First-principles data

With LAK on r2SCAN geometries, we obtain for Zn-doped Si3Ge (P-4m2, 6.25% of Ge sites substituted, 7.5×10²⁰ cm⁻³) (atomically ordered alloy, neutral dopants on a regular lattice, r2SCAN cell of the dopant-free crystal, SOC off) (remark: not checked against measurements) an E_VBM − EF (pristine host, rigid bands, equal hole concentration) of 0.422 eV and a g(EF) of the undoped host in the rigid-band model at equal hole concentration of 6e+21 per eV per cm³.